At the r2SCAN+rVV10 level, the band of the umbrella of CH3 bonded to C (one mode per cell) at the reacting site after the step O-H* + Si(nPr)Cl3 → O-Si(nPr)Cl2* + HCl on α-cristobalite SiO2(101) with 4.9 single silanols per nm² (1.6 nm² cell) (remark: not checked against measurements; the product may have lower forms) shows an out-of-plane IR intensity per cell of 1.6 km/mol. At the DFT (r2SCAN) level, the Σ3 (55-7)/(-1-13)[1-10] asymmetric tilt grain boundary in diamond-cubic Si (remark: not checked against measurements; a lower structure may exist; the boundary was relaxed in a higher electronic state) shows a grain-boundary energy, γGB of 0.640 J m⁻² and a boundary excess volume Vxs per unit area of 0.37 Å. At the LDA on r2SCAN+rVV10 geometries level, a free-standing (010) film of 4 cation layers cut from polar orthorhombic (Pca21) HfO2 (polar axis c, with 2 H2O taken up on each face per 26 Å² cell) (remark: the same calculation in r2SCAN+rVV10 missed its lab check) shows a specific surface energy (mean of both faces, relative to the crystal and free H2O at 0 K) of -0.50 J m⁻² and a mean H2O uptake energy per molecule, relative to the adsorbate-free film (negative if downhill) of -2.148 eV. At the PBEsol on r2SCAN geometries level, the midpoint of the slip by 1/3[1-100] on (0001) in Ti [P63/mmc] (in a short supercell) (remark: not checked against measurements) shows a GSFE of 342 mJ/m². At the DD-r2SCAN level, Cr on Al's site in alpha-Al2O3 [R-3c] (in its lowest form at each charge) (remark: the supercell may bias an open shell's anisotropy; not checked against measurements) shows a dE_f/dε_∥ ((001) biaxial strain, tension positive, charge state +1, EF = E_VBM) of 32 meV/% and a strain derivative of the defect formation energy under uniaxial tension along [100], charge state +1, Fermi level at the VBM of 11 meV/%. At the scalar-relativistic r2SCAN level, an isolated pair of neutral Te and Xe atoms (lowest electronic state found, positive if the Xe end is positive) shows an electric dipole moment at an internuclear distance of 0.8 Å of -0.70 D, an electric dipole moment at an internuclear distance of 0.9 Å of 0.38 D, an electric dipole moment at an internuclear distance of 1 Å of 0.98 D, an electric dipole moment at an internuclear distance of 1.1 Å of 1.66 D, an electric dipole moment at an internuclear distance of 1.2 Å of 2.14 D and an electric dipole moment at an internuclear distance of 1.3 Å of 2.42 D. According to hybrid DFT (HSE06), wurtzite AlN with Be on 25% of the cation sites and Si on 25% of the cation sites (stress-free, one quasi-random Al24Be12Si12N48 cell) has a κ⊥ (static, perpendicular to c, fixed strain) of 8.88 and a static relative permittivity εr along c at constant strain of 9.99. According to ωB97M-V//ωB97X-D3(BJ), the gas-phase dissociative electron attachment e⁻ + Co(CO)2(NO)(OH2) → Co(CO)2(OH2)⁻ (as loosely held pieces) + NO (remark: not checked against measurements; spin-contaminated; a ground state's spin is unsure) has a thermodynamic energy threshold E_thr at 0 K of 0.95 eV. At the ωB97M-V without VV10//ωB97X-D3(BJ) level, gaseous SnCl2(OiPr) (name: dichloro(isopropoxo)tin) shows a μ_tot of 2.91 D. At the DFT-PBEsol level, grain-boundary diffusion of S along the Σ11 (113)[1-10] symmetric tilt boundary of fcc Cu (remark: the same calculation in r2SCAN missed its lab check) shows an activation energy for diffusion along [1-10] (including any defect formation energy) of 1.37 eV, an activation energy for diffusion along [33-2] (including any defect formation energy) of 1.61 eV, an activation energy in the easiest direction minus the bulk value of -0.24 eV and a Qgb − Qv + E_seg (minimum over directions, E_seg < 0 for segregation) of -0.58 eV. According to CCSD(T)//ωB97X-D3(BJ), the abstraction reaction SiHCl3 + Cl → SiCl3 + HCl in the gas phase has a 298 K reaction enthalpy of -38.8 kJ mol⁻¹. According to PW6B95-D3(BJ)//ωB97X-D3(BJ), the entrance-channel complex of the gas-phase In(CH3)3 + Cl → In(CH2)(CH3)2 + HCl abstraction (doublet) (remark: not checked against measurements) has a H − H(separated reactants) at 298 K of -182.7 kJ mol⁻¹. At the r2SCAN+rVV10 level, the 6-cation-layer free-standing (10-10) slab of hexagonal wurtzite AlN (P63mc) (at -2% biaxial strain, bare) (remark: not checked against measurements) shows a bulk in-plane stress parallel to the 3.04 Å cell axis at the film's strain (negative if compressive) of -9.23 GPa, a σyy of the identically strained bulk (in-plane y ⊥ 3.04 Å lattice vector, tensile > 0) of -8.61 GPa, an abs(σxy) of the bulk at equal strain (x ∥ 3.04 Å cell edge, xy = film plane) of 0.00 GPa, a tensile (+) or compressive (−) surface stress along the cell's 3.04 Å axis of -3.01 N/m, a surface stress σs perpendicular to the 3.04 Å cell vector (negative if compressive) of -0.42 N/m and an abs. shear surface stress (along the 3.04 Å cell axis) of 0.00 N/m. At the PBEsol + Landauer transport level, Sn on the Co site at the Σ11 (113)[1-10] symmetric tilt grain boundary of fluorite-structured CoSi2 (2.13 solute atoms per nm²) (remark: the same calculation in r2SCAN missed its lab check on pure metals' clean boundaries; may not be converged) shows a change in specific resistance relative to the clean grain boundary of 0.47 fΩ m², a RA product of 2.35 fΩ m², a mean electron reflectance of 65.5 % and a G/A (Landauer) of 0.2792 ×10¹⁵ S/m². At the RPBE level, vacancy-trapped chlorine in cubic nickel (Ni) [Fm-3m, #225] (ferromagnetic, Cl next to 12 Ni) shows a closest Cl-Ni contact of 2.34 Å and a Cl offset from the closest perfect-lattice Ni position (a vacancy) of 0.38 Å. According to DFT (r2SCAN), O at an interstitial site in amorphous InGaZnO4 formed by cooling at 3 K/ps (at a site where it rests at charge 0 as a peroxide ion, with O bonded to Ga at 1.89 Å, Zn at 2.01 Å, Ga at 2.27 Å, and O bonded to Ga at 1.96 Å, Zn at 2.26 Å) (remark: a learned potential made the glass; not checked against measurements, and a related check on crystals missed; a single hole may be bound too weakly; one site in one model) has an Ec − ε(0/-) of 0.93 eV, an Ec − ε(-/2-) of 0.63 eV, an acceptor ionization energy (0/-) of 0.54 eV and an ε(-/2-) − Ev of 0.84 eV. At the ωB97X-D3(BJ) level, the gas-phase silylation SnCl2 + SiH4 → Sn(SiH3)Cl + HCl shows an entropy of the singlet transition state relative to the separated reactants at 298 K and 1 bar of -126.7 J/(mol K) and a ΔZPVE from the separated reactants to the singlet TS of -4.6 kJ mol⁻¹. According to ωB97M-V//ωB97X-D3(BJ), the gas-phase dissociation Hf(NH2)2(NMe2)⁻ → Hf(NH2)2⁻ + NMe2 (remark: not checked against measurements) has a dissociation energy D_0 of 3.86 eV. According to PBE0-D3(BJ), the gas-phase reaction HfCl4 + H2S → HfCl3(SH) + HCl (remark: not checked against measurements; the saddle lies below the separated products; the barrier from the reactants' complex may be much higher) has a one-step enthalpic barrier at 298 K, measured from the isolated reactants of 51.8 kJ mol⁻¹ and an Eyring activation entropy of one step at 298 K and 1 bar, with separated reactants as reference of -133 J/(mol K). According to rev-vdW-DF2 + harmonic transition-state theory, S penetration into Al-terminated θ-CuAl2(001) (1.4 S atoms/nm², from its most stable site on the surface to that 2.15 to 5 Å deep) (remark: not checked against measurements; rough, as the saddle is mainly a motion of other atoms) has a log₁₀(k/s⁻¹) at 200 °C of -25.1, a log₁₀(k/s⁻¹) at 300 °C of -18.5 and a log₁₀(k/s⁻¹) at 400 °C of -13.9. At the DFT (r2SCAN) level, WC [P-6m2] (WC-type structure, in shear on (0001) along [1-100], other stresses relaxed) shows a shortest W–C bond length at peak stress among bonds present in the unstrained crystal of 2.08 Å and a largest separation of initially neighbouring tungsten and carbon atoms at the highest stress reached of 2.48 Å. According to DFT (r2SCAN), Fe on Sc's site in Al3Sc [Pm-3m] (rich limits set by the pure elements or spontaneous vacancies, ignoring other compounds) (remark: not checked against measurements) has an E_sol(Fe), Al-rich, μ_Fe = E_bulk(Fe) of 0.52 eV and an E_sol(Fe), Sc-rich, μ_Fe = E_bulk(Fe) of 2.49 eV. At the r2SCAN with HSE06 band edges level, an interstitial silver atom in m-zirconium dioxide (remark: a lower state may be missing) shows a ZPL of the conduction-band-to-defect transition (initial charge state +2) of 3.53 eV, a lattice relaxation energy for electron capture by the +2 charge state of 1.31 eV, a ⟨ħω⟩ (e⁻ capture, initial q = +2) of 56 meV, a classical barrier for nonradiative electron capture in the +2 charge state of 0.94 eV and a FWHM at 300 K of the luminescence from electron capture by a centre of charge +2 of 0.71 eV. According to RPBE//rev-vdW-DF2, Al(CH3)3(ads) + TiI4(ads) → Al(CH3)3I(ads) + TiI3(ads) on Al-terminated γ-TiAl(110) (remark: may include the slab's own magnetism; an adsorbed state has a lower form, perhaps behind a barrier; the saddle is only one stage's, and another may be higher; DFT didn't follow the whole path; the top lies below the separated reactants or products) has an activation energy relative to the separately adsorbed reactants of -0.37 eV.